- H-saturated Si(111) (one H per surface Si) after addition of 3.5 H/nm², recoil ejection of H from the surface, outward normal impulse on an outermost hydrogen atom bound to 1 surface silicon atom, recoil energy 4.112 eV, one trajectory in a 1.15 nm² simulation cell at 0 K: r2SCAN molecular dynamics local magnetic moment in the atomic spheres of the H at 1.98 fs 0.00 μ_B, local magnetic moment in the atomic spheres of the H at 4.35 fs 0.00 μ_B, local magnetic moment in the atomic spheres of the H at 7.54 fs 0.28 μ_B, local magnetic moment in the atomic spheres of the H at 11.76 fs 0.34 μ_B, local magnetic moment in the atomic spheres of the H at 18.93 fs 0.37 μ_B